trigonal BiNbCl (P3m1, #156) by rev-vdW-DF2 -> lattice parameter a 3.254 Å, lattice constant c 7.655 Å, calculated density 7.981 g/cm³, average nearest-neighbor distance ⟨dNN⟩ 2.708 Å, average spacing between adjacent layers 7.655 Å
orthorhombic Re4Y2SiGeC2 (Amm2, #38) by MS2 -> computed band-gap energy 0.00 eV